First-principles data

compound & system & theory & remark & result \\
\hline
gas-phase dissociative ionization e⁻ + Mg(iPr)Cl → Mg(iPr)⁺ + Cl + 2 e⁻ & - & PBE0-D3(BJ)//ωB97X-D3(BJ) & not checked against measurements & reaction threshold energy from thermochemistry at 0 K 11.05 eV \\
gaseous Ru(OSi(NH2)3)(dmpd) & dmpd: 2,4-dimethylpentadienyl & ωB97X-D3(BJ) & - & dipole moment μ 3.11 D \\